DFT results

- Br2 Cl1 Cs4 H1 (space group P2/m): vdW-DF-C09 shear modulus (Hill average) 6.26 GPa, Young's modulus (Hill average) 16.26 GPa, Poisson's ratio (Hill average) 0.299, longitudinal speed of sound in a polycrystal 2.433 km/s, transverse speed of sound in a polycrystal 1.304 km/s
- Al2 As1 Ga1 In3 N5 (space group Cm), -1.5% [010] uniaxial strain: LAK density of states within about 0.4 eV of the Fermi level 0.075 states/eV per atom